Calculated properties

| Compound | Symmetry | Method | Average distance from Pt to its 6 nearest neighbors [Å] | Average distance from Au to its 6 nearest neighbors [Å] |
|---|---|---|---|---|
| Sr8PtAu | C2/m | DFT-r2SCAN | 2.992 | 3.088 |